Computed values

At the transition-state theory on optB88-vdW//r2SCAN+rVV10 level, HfI4 adsorbed on a full inhibitor layer of butanethiol (bound by BuSH → C4H9* + S* + ½ H2; 2.7 per nm²), less one molecule per cell, on W (110), bare (1.48 nm² supercell) (remark: not checked against measurements; with estimated vibrations) shows a Arrhenius activation energy of molecular desorption (250 °C) of 3.19 eV, a log10 of the rate constant of molecular desorption in s⁻¹ (150 °C) of -19.2, a log10 of the rate constant of molecular desorption in s⁻¹ (250 °C) of -11.9 and a log10 of the rate constant of molecular desorption in s⁻¹ (350 °C) of -7.0.
At the transition-state theory on r2SCAN+rVV10 level, N,N-dimethylaniline adsorbed on bare Mo(110) (1.12 nm² cell) shows a Arrhenius activation energy of molecular desorption (250 °C) of 3.60 eV, a log10 of the prefactor of molecular desorption in s⁻¹ (250 °C) of 20.2, a log10 of the rate constant of molecular desorption in s⁻¹ (150 °C) of -22.7, a log10 of the rate constant of molecular desorption in s⁻¹ (250 °C) of -14.5, a log10 of the rate constant of molecular desorption in s⁻¹ (350 °C) of -9.0 and a log10 of the rate constant of molecular desorption in s⁻¹ (450 °C) of -5.0.
At the transition-state theory on optB88-vdW//r2SCAN+rVV10 level, HfCl4 adsorbed on a full inhibitor layer of butyl(dimethylamino)dimethylsilane (bound by SiMe2(nBu)(NMe2) → SiC8H20N* + ½ H2; 1.3 per nm²) on Cu (111), bare (1.48 nm² supercell) (remark: not checked against measurements; it binds more strongly between the inhibitors; rates may be too high at low temperature; with estimated vibrations) shows a Arrhenius activation energy of molecular desorption (250 °C) of 0.60 eV, a log10 of the rate constant of molecular desorption in s⁻¹ (150 °C) of 9.3, a log10 of the rate constant of molecular desorption in s⁻¹ (250 °C) of 10.7 and a log10 of the rate constant of molecular desorption in s⁻¹ (350 °C) of 11.6.
According to transition-state theory on r2SCAN+rVV10, butanethiol adsorbed on methyl-functionalized amorphous SiO2 (model of SiOCH) with 2.8 Si-CH3/nm² and 1.4 OH/nm² (1.45 nm² supercell) (remark: not checked against measurements; one patch of a glass that a learned potential made; the slab may have a lower form) has a Arrhenius activation energy of molecular desorption (250 °C) of 0.64 eV, a log10 of the prefactor of molecular desorption in s⁻¹ (250 °C) of 16.9, a log10 of the rate constant of molecular desorption in s⁻¹ (150 °C) of 9.3, a log10 of the rate constant of molecular desorption in s⁻¹ (250 °C) of 10.8, a log10 of the rate constant of molecular desorption in s⁻¹ (350 °C) of 11.7 and a log10 of the rate constant of molecular desorption in s⁻¹ (450 °C) of 12.4.
According to transition-state theory on r2SCAN+rVV10, bis(ethylbenzene)molybdenum adsorbed on a full inhibitor layer of acetylacetone (enol) (bound by Hacac + NH2* → C5H7O2* + NH3; 3.4 per nm²) on amorphous Si3N4, surface groups: 4.3 NH2/nm² + 4.3 NH/nm² (1.16 nm² supercell) (remark: not checked against measurements; one patch of a glass that a learned potential made; the slab has a lower form; with estimated vibrations) has a Arrhenius activation energy of molecular desorption (250 °C) of 0.74 eV, a log10 of the prefactor of molecular desorption in s⁻¹ (250 °C) of 18.4, a log10 of the rate constant of molecular desorption in s⁻¹ (150 °C) of 9.7, a log10 of the rate constant of molecular desorption in s⁻¹ (250 °C) of 11.4 and a log10 of the rate constant of molecular desorption in s⁻¹ (350 °C) of 12.5.
According to transition-state theory on optB88-vdW//r2SCAN+rVV10, MoO2Cl2 adsorbed on a full inhibitor layer of acetic acid (bound by AcOH + OH* → C2H3O2* + H2O; 3.9 per nm²) on a-Ta2O5 (4.7 OH/nm²) (1.27 nm² supercell) (remark: not checked against measurements; one patch of a glass that a learned potential made; the slab has a lower form; with estimated vibrations) has a Arrhenius activation energy of molecular desorption (400 °C) of 1.27 eV, a log10 of the rate constant of molecular desorption in s⁻¹ (250 °C) of 6.6, a log10 of the rate constant of molecular desorption in s⁻¹ (400 °C) of 9.3 and a log10 of the rate constant of molecular desorption in s⁻¹ (550 °C) of 11.0.
At the transition-state theory on rev-vdW-DF2//r2SCAN+rVV10 level, MoO2Cl2 adsorbed on a full inhibitor layer of acetylacetone (enol) (bound by Hacac → C5H7O2* + ½ H2; 2.5 per nm²), less one molecule per cell, on Ru (0001), bare (1.57 nm² supercell) (remark: not checked against measurements; with estimated vibrations) shows a Arrhenius activation energy of molecular desorption (400 °C) of 2.10 eV, a log10 of the rate constant of molecular desorption in s⁻¹ (250 °C) of -2.9, a log10 of the rate constant of molecular desorption in s⁻¹ (400 °C) of 1.7 and a log10 of the rate constant of molecular desorption in s⁻¹ (550 °C) of 4.5.
According to transition-state theory on HSE06-D3(BJ)//r2SCAN+rVV10, (cyclopentadienyl)tris(dimethylamido)hafnium adsorbed on a full inhibitor layer of HCOOH (bound by HCOOH + OH* → CHO2* + H2O; 6.7 per nm²), less one molecule per cell, on a-HfO2 (6.7 OH/nm²) (1.19 nm² supercell) (remark: not checked against measurements; one patch of a glass that a learned potential made; with estimated vibrations) has a Arrhenius activation energy of molecular desorption (250 °C) of 0.99 eV, a log10 of the rate constant of molecular desorption in s⁻¹ (150 °C) of 7.3, a log10 of the rate constant of molecular desorption in s⁻¹ (250 °C) of 9.6 and a log10 of the rate constant of molecular desorption in s⁻¹ (350 °C) of 11.1.
According to transition-state theory on optB88-vdW//r2SCAN+rVV10, bis(cyclopentadienyl)ruthenium adsorbed on a full inhibitor layer of 3-hexyne (bound by hexyne → C6H9* + ½ H2; 2.8 per nm²) on bare TiN(100) (1.78 nm² cell) (remark: not checked against measurements; its electronic state is in doubt; with estimated vibrations) has a Arrhenius activation energy of molecular desorption (250 °C) of 0.66 eV, a log10 of the rate constant of molecular desorption in s⁻¹ (150 °C) of 8.4, a log10 of the rate constant of molecular desorption in s⁻¹ (250 °C) of 9.9 and a log10 of the rate constant of molecular desorption in s⁻¹ (350 °C) of 10.9.
According to transition-state theory on ωB97M-V//r2SCAN+rVV10, MoO2Cl2 adsorbed on a full inhibitor layer of 1,2,4-triazole (bound by triazole + OH* → C2H2N3* + H2O; 2.7 per nm²), less one molecule per cell, on a-Al2O3 (7.2 OH/nm²) (1.11 nm² supercell) (remark: not checked against measurements; one patch of a glass that a learned potential made; the slab has a lower form; with estimated vibrations) has a Arrhenius activation energy of molecular desorption (400 °C) of 1.42 eV, a log10 of the rate constant of molecular desorption in s⁻¹ (250 °C) of 3.3, a log10 of the rate constant of molecular desorption in s⁻¹ (400 °C) of 6.4 and a log10 of the rate constant of molecular desorption in s⁻¹ (550 °C) of 8.3.
According to transition-state theory on optB88-vdW//r2SCAN+rVV10, HfCl4 adsorbed on a full inhibitor layer of trimethoxy(propyl)silane (bound by Si(nPr)(OMe)3 + H* → SiC5H13O2* + CH4O; 2.0 per nm²) on a-TiO2 (4.1 OH/nm²) (1.46 nm² supercell) (remark: not checked against measurements; it binds more strongly between the inhibitors; one patch of a glass that a learned potential made; with estimated vibrations) has a Arrhenius activation energy of molecular desorption (250 °C) of 1.38 eV, a log10 of the rate constant of molecular desorption in s⁻¹ (150 °C) of 2.0, a log10 of the rate constant of molecular desorption in s⁻¹ (250 °C) of 5.2 and a log10 of the rate constant of molecular desorption in s⁻¹ (350 °C) of 7.3.
At the transition-state theory on r2SCAN+rVV10 level, MoCl5 adsorbed on a full inhibitor layer of acetic acid (bound by AcOH + OH* → C2H3O2* + H2O; 5.7 per nm²) on wz-CoO(0001) with 5.7 bridging OH nm⁻², as a model of the native oxide on cobalt (1.40 nm² supercell) (remark: not checked against measurements; its electronic state is in doubt; the adsorbed precursor is ionized, so this holds only at about one per cell; with estimated vibrations) shows a Arrhenius activation energy of molecular desorption (400 °C) of 0.81 eV, a log10 of the prefactor of molecular desorption in s⁻¹ (400 °C) of 16.5, a log10 of the rate constant of molecular desorption in s⁻¹ (250 °C) of 8.7, a log10 of the rate constant of molecular desorption in s⁻¹ (400 °C) of 10.5 and a log10 of the rate constant of molecular desorption in s⁻¹ (550 °C) of 11.6.
At the transition-state theory on r2SCAN+rVV10 level, GeH4 adsorbed on clean p(2×2)-reconstructed Ge(100) surface with asymmetric dimers (1.28 nm² supercell) shows a Arrhenius activation energy of molecular desorption (250 °C) of 0.32 eV, a log10 of the prefactor of molecular desorption in s⁻¹ (250 °C) of 14.5, a log10 of the rate constant of molecular desorption in s⁻¹ (150 °C) of 10.7, a log10 of the rate constant of molecular desorption in s⁻¹ (250 °C) of 11.5, a log10 of the rate constant of molecular desorption in s⁻¹ (350 °C) of 12.0 and a log10 of the rate constant of molecular desorption in s⁻¹ (450 °C) of 12.3.